First-principles data

Q: What does DFT (r2SCAN) give for the (100) surface of In2AlP2As [Imm2] (8.3 Å film)?
A: The IP is 5.6 eV.

Task: estimate the PBE+D3 result for a (11-20)-oriented surface of MgZnSe2 [P3m1] (thickness t = 8.3 Å).
Answer: IP 6.0 eV